DFT results

When Co substituting for Ir in Y2IrNi3 (R-3m) (1 in 4) is calculated with BLYP (remark: doubtful: it includes the strain energy of another functional's geometry), the energy of substitution is 1.38 eV. We ran DFT (PBEsol) on Cd substituting for Tl in PdAgTl2Cl6 (I4/m) (1 in 6) and found that its energy of substitution is 0.18 eV.